crystal & system & functional & remark & result \\
\hline
wurtzite ZnO:La with 4.17% cation-site substitution and 2.08% of cation sites vacant for charge compensation & fully relaxed Zn$_{45}$La$_2$O$_{48}$ supercell, one special quasi-random structure & DFT (PBEsol) & not checked against measurements & κ$_⊥$ (static, perpendicular to c, fixed strain) 11.36; ε$_{zz}$ (static, z ∥ c) at constant strain 11.80 \\
low-density a-InGaZnO$_4$ (ρ = 5.53 g/cm³) & O atom (bonded to 1 Ga and 2 Zn; 3.48 Å from the defect) at interstitial H (charge -1; as a hydroxyl; nearest metals Zn at 2.4 Å, In at 2.5 Å, In at 2.5 Å, In at 2.6 Å and Ga at 2.9 Å) & r2SCAN meta-GGA & such values missed their lab check; a learned potential made the glass; it may ionize in a larger cell; metals trap two of the electrons, and in HSE06 such forms are almost never as stable as charge +1; the sign means little, as η is near 1 & ¹⁷O QCC (C_Q) 5.01 MHz; asymmetry parameter η of the electric field gradient tensor 0.91 \\